monoclinic gadolinium tungstate [C2/c, monoclinic] | r²SCAN shifted to the HSE06 gap | direct absorption onset at α = 1 μm⁻¹: 5.47 eV | computed absorption onset energy minus bandgap: 0.24 eV | direct absorption onset at α = 10 μm⁻¹: 5.62 eV | absorption coefficient at 589 nm from direct transitions: 0.00 per μm | ideal solar conversion efficiency of a 0.5 micron thick PV cell without phonon-assisted absorption: 0.0 %